Task: estimate the GGA-PBEsol result for Al<sub>3</sub>Pt<sub>2</sub> in #166.
Answer: density of states within about 0.2 eV of the Fermi level 0.460 states/eV per atom

Task: estimate the r²SCAN result for ScTaFe2 in Fm-3m (on the lattice of TiTaFe2) (remark: doubtful).
Answer: density of states within about 0.2 eV of the Fermi level 0.165 states/eV per atom

Task: estimate the rSCAN result for Cr<sub>2</sub>AlTaSe<sub>6</sub> in #146.
Answer: density of states within about 0.2 eV of the Fermi level 0.295 states/eV per atom, spin polarisation near the Fermi level -42.66 % and largest spin moment on one atom 2.882 μB

Task: estimate the GGA-PBE result for hcp Tm (-1.5% isotropic strain within the (0001) plane) (remark: doubtful: the result may have an error that comes from the set-up or the analysis).
Answer: density of states within about 0.2 eV of the Fermi level 10.48 states/eV per atom, mean Fermi velocity 0.364 10⁵ m/s and spin polarisation near the Fermi level -92.78 %